DFT results

crystal & system & method & remark & shortest bond from adsorbate Co to surface Si [Å] & shortest bond from adsorbate C to surface Si [Å] & shortest bond from adsorbate N to surface Si [Å] & longest C-C bond length within the adsorbate [Å] & Co-N bond length within the adsorbate [Å] & longest C-N bond length within the adsorbate [Å] \\
\hline
Co(CH3CH(CH2)NC(CH3)NCH(CH3)CH3) adsorbed on Co/Si-terminated CoSi(100) precovered with 15.4 Si per nm² & lateral cell area: 1.56 nm² & rev-vdW-DF2 & the surface itself rearranges; the layer rearranges into a higher form than its reference, and a lower one may exist; the layer is metastable & 2.25 & 1.91 & 1.78 & 1.53 & 2.05 & 1.49 \\